rutile (titanium dioxide), substitutional Ta on the Ti site (Ta_{Ti}), charge 0, spin 1/2, about C2v symmetry, nucleus: Ti with 6 O at 1.86 to 2.03 Å, 2.86 Å from the atom with the most spin, the higher in isotropic coupling's size of 2 such; DFT-HSE06 (remark: hardly checked against measurements for such a metal; the defect's images may have set the spin's place; much of the isotropic part may be the PAW potential's error; the orbital term is left out, and may be large); isotropic part of the ⁴⁷Ti hyperfine tensor: 1.38 MHz
periclase (magnesium oxide), Al-Ti pair (Al_{Mg}–Ti_{Mg}), charge +1, spin 1, about C2v symmetry, nucleus: Ti with 6 O at 2.14 to 2.17 Å, part of the defect and with the most spin; r2SCAN on HSE06 geometries (remark: transition-metal guests' couplings missed their lab check; much of the isotropic part may be the PAW potential's error; the orbital term is left out, and may be large; in a test radical the isotropic part was over 25% off the all-electron value); isotropic part of the ⁴⁷Ti hyperfine tensor: 18.4 MHz
monoclinic HfO2 [P21/c], Sn on Hf's site next to Ti on Hf's site, charge +1, spin 1/2, about C1 symmetry, nucleus: Ti with 7 O at 1.89 to 2.24 Å, part of the defect, 2.06 Å from the atom with the most spin; DD-PBE0 on HSE06 geometries (remark: transition-metal guests' couplings missed their lab check; much of the isotropic part may be the PAW potential's error; the orbital term is left out, and may be large); isotropic part of the ⁴⁷Ti hyperfine tensor: 3.24 MHz
tetragonal SrTiO3 [I4/mcm], Mo on Ti's site, charge 0, spin 1, about C4h symmetry, nucleus: Ti with 6 O at 1.88 to 1.99 Å, 3.9 Å from the atom with the most spin, mean of 2 alike; DFT-HSE06 (remark: hardly checked against measurements for such a metal; much of the isotropic part may be the PAW potential's error; some of the distortion may be the host's own; the orbital term is left out, and may be large); isotropic part of the ⁴⁷Ti hyperfine tensor: 2.04 MHz
wurtzite aluminum nitride, Li-Ti pair (Li_{Al}–Ti_{Al}), charge -2, spin 1/2, about Cs symmetry, nucleus: Ti with 4 N at 1.86 to 2.16 Å, part of the defect and with the most spin; PBEsol on HSE06 geometries (remark: transition-metal guests' couplings missed their lab check; much of the isotropic part may be the PAW potential's error; the orbital term is left out, and may be large); isotropic part of the ⁴⁷Ti hyperfine tensor: 30.5 MHz
HfZrO4 (HZO) [Pc, monoclinic], La-Ti pair (La_{Hf}–Ti_{Hf}), polar orthorhombic phase, Hf and Zr in alternate (001) planes, charge 0, spin 1/2, about C1 symmetry, nucleus: Ti with 7 O at 1.86 to 2.40 Å, part of the defect, 2.16 Å from the atom with the most spin; r2SCAN on HSE06 geometries (remark: transition-metal guests' couplings missed their lab check; a lower, rearranged state exists; much of the isotropic part may be the PAW potential's error; the orbital term is left out, and may be large; in a test radical the isotropic part was over 25% off the all-electron value); isotropic part of the ⁴⁷Ti hyperfine tensor: 5.36 MHz
4H-silicon carbide [P63mc, hexagonal], Be-Ti pair (Be_{Si}–Ti_{Si}), 4H polytype, charge -1, spin 1/2, on the hexagonal site of Si and the quasi-cubic site of Si, about C1 symmetry, nucleus: Ti with 4 C at 1.95 to 2.06 Å, part of the defect, 4.42 Å from the atom with the most spin; PBEsol on HSE06 geometries (remark: transition-metal guests' couplings missed their lab check); isotropic part of the ⁴⁷Ti hyperfine tensor: -0.24 MHz; A_dip(⁴⁷Ti) (A∥ = A_iso + 2A_dip): -0.72 MHz
cubic gallium arsenide, interstitial Ti (Ti_{i}), charge +1, spin 3/2, about Td symmetry, nucleus: Ti with 4 Ga at 2.63 Å and 6 As at 2.85 Å, part of the defect and with the most spin; r2SCAN on HSE06 geometries (remark: transition-metal guests' couplings missed their lab check; much of the isotropic part may be the PAW potential's error; the orbital term is left out, and may be large; in a test radical the isotropic part was over 25% off the all-electron value); isotropic part of the ⁴⁷Ti hyperfine tensor: 1.87 MHz